When gaseous SiH3(tBu) (name: (tert-butyl)silane) is calculated with binary-encounter-Bethe (BEB) theory on G0W0 levels//ωB97X-D3(BJ) (remark: this method missed its lab check), the peak electron-impact total ionization cross section (TICS) is 16.3 Å². When gaseous CrCp (name: (cyclopentadienyl)chromium) is calculated with binary-encounter-Bethe (BEB) theory on Hartree-Fock orbitals with an ωB97M-V threshold (remark: not checked against measurements), the peak electron-impact total ionization cross section (TICS) is 15.9 Å². We ran binary-encounter-Bethe (BEB) theory on G0W0 levels//ωB97X-D3(BJ) on gaseous SiCl3I (name: trichloroiodosilane) (remark: this method missed its lab check) and found that its peak electron-impact total ionization cross section (TICS) is 17.8 Å². When gaseous TiCl3(NCO) (name: trichloro(isocyanato)titanium) is calculated with binary-encounter-Bethe (BEB) theory on G0W0 levels//ωB97X-D3(BJ) (remark: not checked against measurements), the peak electron-impact total ionization cross section (TICS) is 17.6 Å² and the electron energy at the ionization cross section maximum is 77 eV. When gaseous MoCp(CO)3 (name: tricarbonyl(cyclopentadienyl)molybdenum) is calculated with binary-encounter-Bethe (BEB) theory on G0W0 levels//ωB97X-D3(BJ) (remark: not checked against measurements), the peak electron-impact total ionization cross section (TICS) is 26.8 Å² and the electron energy at the ionization cross section maximum is 78 eV. When gaseous TiCl3(Me-amd) (name: trichloro(N,N'-dimethylacetamidinato)titanium) is calculated with binary-encounter-Bethe (BEB) theory on G0W0 levels//ωB97X-D3(BJ) (remark: not checked against measurements), the peak electron-impact total ionization cross section (TICS) is 29.2 Å² and the electron energy at the ionization cross section maximum is 72 eV. When gaseous IrI2 (name: iridium diiodide) is calculated with binary-encounter-Bethe (BEB) theory on G0W0 levels//ωB97X-D3(BJ) (remark: not checked against measurements), the peak electron-impact total ionization cross section (TICS) is 17.3 Å² and the electron energy at the ionization cross section maximum is 57 eV. When gaseous GaI3 (name: gallium triiodide) is calculated with binary-encounter-Bethe (BEB) theory on G0W0 levels//ωB97X-D3(BJ) (remark: this method missed its lab check), the peak electron-impact total ionization cross section (TICS) is 19.1 Å². We ran binary-encounter-Bethe (BEB) theory on G0W0 levels//ωB97X-D3(BJ) on gaseous WMe6 (name: hexamethyltungsten) (remark: not checked against measurements) and found that its peak electron-impact total ionization cross section (TICS) is 27.2 Å² and its electron energy at the ionization cross section maximum is 68 eV. When gaseous Br2 (name: bromine) is calculated with binary-encounter-Bethe (BEB) theory on G0W0 levels//ωB97X-D3(BJ) (remark: this method missed its lab check), the peak electron-impact total ionization cross section (TICS) is 8.47 Å². When gaseous HfF3(NMe2) (name: (dimethylamido)trifluorohafnium) is calculated with binary-encounter-Bethe (BEB) theory on G0W0 levels//ωB97X-D3(BJ) (remark: not checked against measurements), the peak electron-impact total ionization cross section (TICS) is 15.2 Å² and the electron energy at the ionization cross section maximum is 91 eV. We ran binary-encounter-Bethe (BEB) theory on G0W0 levels//ωB97X-D3(BJ) on gaseous SeHEt (name: ethylhydridoselenium) (remark: this method missed its lab check) and found that its peak electron-impact total ionization cross section (TICS) is 11.0 Å². When gaseous FeCpMe(CO) (name: carbonyl(cyclopentadienyl)(methyl)iron) is calculated with binary-encounter-Bethe (BEB) theory on G0W0 levels//ωB97X-D3(BJ) (remark: not checked against measurements), the peak electron-impact total ionization cross section (TICS) is 22.2 Å² and the electron energy at the ionization cross section maximum is 81 eV. When gaseous CoF3 (name: cobalt trifluoride) is calculated with binary-encounter-Bethe (BEB) theory on G0W0 levels//ωB97X-D3(BJ) (remark: not checked against measurements), the peak electron-impact total ionization cross section (TICS) is 6.72 Å² and the electron energy at the ionization cross section maximum is 125 eV. We ran binary-encounter-Bethe (BEB) theory on Hartree-Fock orbitals with an ωB97M-V threshold on gaseous Si(GeH3)(OMe)3 (name: (germyl)trimethoxysilane) (remark: this method missed its lab check) and found that its peak electron-impact total ionization cross section (TICS) is 19.0 Å². When gaseous SnMe3(NiPr2) (name: (diisopropylamido)trimethyltin) is calculated with binary-encounter-Bethe (BEB) theory on G0W0 levels//ωB97X-D3(BJ) (remark: this method missed its lab check), the peak electron-impact total ionization cross section (TICS) is 34.8 Å².